## AlCpCl2 adsorbed on Al/Ru-terminated RuAl(110)
rev-vdW-DF2 results
remark: this method missed its lab check on binding energies; an adsorbate's ring lies on the surface, and has nearly left its metal
ΔG of adsorption at 200 °C and a pressure of 10 Pa, harmonic adsorbate model: -2.01 eV
ΔG of adsorption at 300 °C and a pressure of 10 Pa, harmonic adsorbate model: -1.70 eV
ΔG of adsorption at 400 °C and a pressure of 10 Pa, harmonic adsorbate model: -1.40 eV

## interstitial C near the interface of SiO2 on 4H-SiC(11-20), 1.3 Å into the amorphous SiO2 from interface 2, bonded to 1 C + 1 H + 1 O + 1 Si at charge +2, bonded to 1 O + 2 Si at charge -2
HISS results
remark: one site in one model; a metastable level in HSE06; the defect moves or rebonds away from this site; the same calculation in HSE06 missed its lab check
thermodynamic transition level ε(+2/+1) relative to the 4H-SiC valence band maximum: 1.58 eV
thermodynamic transition level ε(+1/0) relative to the 4H-SiC valence band maximum: 0.55 eV

## bare Ir(111), band of the symmetric N-C stretch of CH3 bonded to N (one mode per cell) at the reacting site before the step NMe2* + H* → HNMe2 (earlier: HNMe2 dissociates at a bond to H), 1.0 nm² cell
DFT (PBEsol) results
bond length averaged over the stretching bonds: 1.464 Å

## reaction Rh(EtCp)(CO)2* → Rh(cyclo[C(CHCH3)CHCHCHCH])(CO)2* + H* on Rh(111) precovered with 10.2 O per nm², 1.57 nm² of surface per periodic cell
harmonic transition-state theory on r²SCAN+rVV10//rev-vdW-DF2 results
remark: the same calculation in rev-vdW-DF2 missed its lab check on clean surfaces' barriers; the barrier may be far too high, as the path may not begin at the reactant's lowest pose; the slab's lower magnetic state isn't used; may be too fast, as any rise to the separated fragments isn't counted
200 °C forward rate constant, log10(k/s⁻¹): -0.1
300 °C forward rate constant, log10(k/s⁻¹): 2.3
400 °C forward rate constant, log10(k/s⁻¹): 3.9
log10(reaction probability per collision from the gas) at 300 °C, site blocking by the layer ignored: 0.0

## Co (Fm-3m, #225), pair of Ti atoms, each substituting for Co,, pair distance 4.98 Å, ideal-lattice site distance 4.97 Å, 1 host atom(s) neighbouring both, 108-site cell, FM-aligned moments
RPBE on rescaled r²SCAN geometries results
remark: the same calculation in r2SCAN missed its lab check on indium's pairs in Cu and Ag
binding energy (positive for attraction): 0.027 eV

## gaseous SbS, name: antimony monosulfide
binary-encounter-Bethe (BEB) theory on G0W0 levels//ωB97X-D3(BJ) results
remark: not checked against measurements
electron impact energy at maximum σ_ion: 51 eV

## InAlP2 (P-4m2) with 6.25% of the P sites occupied by O (1.4×10²¹ cm⁻³), ordered alloy, periodically repeated neutral dopants, lattice constants fixed at the undoped r2SCAN values, no SOC
LAK on r²SCAN geometries results
remark: not checked against measurements; one dopant per cell can't show mixed charge states
number of delocalized host-band carriers per dopant atom: 0.00

## ordered Mg0.25Zn0.75Se (P-43m, #215), boron substituting for zinc, chemically ordered alloy
DFT (r2SCAN) results
Q_Bader(B), q = +1: 0.80 e
Q_Bader(B), q = -1: 0.38 e